Calculated properties

According to PBE, hexagonal TaC (P63/mmc, #194) (constrained to the TaN lattice) has a mean NN distance of 2.242 Å and an average distance from the C site to its 6 nearest neighbors of 2.242 Å. According to PET-OMat-S (machine-learned potential), Ta7NbC8 (C2/m) (-1% biaxial strain in the (001) plane) has an atomic volume of 11.1 A^3/atom. At the PBE level, rhombohedral PdBrI (R3m, #160) shows a density of states within about 0.4 eV of the Fermi energy of 1.202 states/eV per atom. According to PBE+D3(BJ), monoclinic In4Te2SeS (Pm, #6) has a lattice parameter a of 7.129 Å, a lattice parameter b of 4.158 Å, a cell parameter along the c axis of 8.924 Å, a density ρ of 5.431 g/cm3, a mean NN distance of 2.670 Å and a conventional unit-cell parameter β of 107.4 degrees.